Calculated properties

* Cu4Sn3Bi in Pmm2, Sb-for-Bi substitution, 1 of 4 replaced: GGA-PBEsol density of states within about 0.4 eV of the Fermi energy 0.355 states/eV per atom
* HBiSe2O6, neutral missing Se atom (site 1 of 2) in a sheet, 30 atoms/cell: HSE (remark: doubtful) CBM depth below vacuum 3.21 eV